Within DFT-r2SCAN, ScHf<sub>2</sub>NbN<sub>4</sub> [P2/m] is found to have a N 2p electron count per atom (filled states) of 4.2 and an occupied N 2p band center relative to the Fermi level of -5.54 eV.
Ba2PdBi5 [I4mm] was studied in r2SCAN+rVV10, where its density of states at the Fermi level equals 0.40 per eV per atom.
Within r2SCAN+rVV10, Na<sub>3</sub>PoS<sub>2</sub> [Ibam] is found to have a volume of 24.7 Å³ per atom.
Within DFT-r2SCAN, Na<sub>2</sub>Cu<sub>2</sub>ZrSe<sub>4</sub> [C2/m] is found to have an average Na Bader charge of 0.87 e, an average Cu Bader charge of 0.34 e, an average Zr Bader charge of 2.02 e and an average Se Bader charge of -1.11 e.
Within DFT-r2SCAN, RaAlSi<sub>4</sub>O<sub>3</sub>N<sub>5</sub> [Cmc2<sub>1</sub>] is found to have a main component V<sub>zz</sub> of the EFG tensor at Ra of 45.1 ×10²¹ V/m², an EFG asymmetry parameter η at the Ra site of 0.04, a main component V<sub>zz</sub> of the EFG tensor at Al of -3.17 ×10²¹ V/m², an EFG asymmetry parameter η at the Al site of 0.66, an Al quadrupolar coupling magnitude of 11.2 MHz and a highest Al NQR frequency of 3.15 MHz.
Within DFT-r2SCAN, Sr<sub>2</sub>AgSn [P4/mmm] is found to have a shortest Sr–Ag bond length of 3.40 angstrom and a shortest Sr–Sn bond length of 3.48 angstrom.
Within r2SCAN+U, CuMn<sub>2</sub>O<sub>5</sub> [Cc] is found to have a magnetic moment at the Cu site of -0.70 Bohr magnetons.
YBiO<sub>2</sub>Se [P2<sub>1</sub>/m] was studied in DFT-r2SCAN, where its bulk modulus B equals 88 GPa.
Li<sub>3</sub>Cr<sub>2</sub>VO<sub>6</sub> [C2/m] was studied in r2SCAN+U, where its formation energy from the elements equals -2.43 eV per atom.
CeYO<sub>2</sub>S [P3m1] was studied in DFT-HSE06, where its computed E<sub>gap</sub> equals 2.67 eV.
Within r2SCAN+U, Li<sub>2</sub>MnCr<sub>2</sub>Ti<sub>2</sub>(PO<sub>4</sub>)<sub>6</sub> [P-1] is found to have a net magnetic moment μ of 0.03 μ_B/atom.
Ba2Pt3NbO12 [C2] was studied in DFT-r2SCAN, where its computed energy gap E<sub>g</sub> in the insulating spin channel equals 1.97 eV.